When BH3* → BH2* + H* on Mo(321) already carrying 3.0 × 10¹⁴ (CH3)3CN/cm² (1.67 nm² cell) is calculated with optB88-vdW//rev-vdW-DF2 (remark: the same calculation in rev-vdW-DF2 missed its lab check on clean surfaces' barriers; the layer has a lower arrangement that the search missed; counts from the reactant's rearranged layer; the search may have missed a lower arrangement of the layer; the clean surface's cell may differ in width), the transition-state destabilisation relative to the clean surface, both energies referenced to the gas (positive = less stable) is -0.26 eV.
We ran HSE06 ΔSCF on r2SCAN+rVV10 geometries on an O atom (bonded to O, and to Ge of the surface; one of 2 alike) of intact adsorbed O2 on bare Ge(100), with buckled dimers (p(2×2)) (coverage 0.78 per nm²) (remark: at best metastable, as a reacted form is lower; less sure, as electrons probably drifted into a level that the hole pulls down) and found that its binding energy E_b of the oxygen 1s level with respect to the vacuum level of the surface without adsorbates (calibrated to one measured line) is 535.65 eV.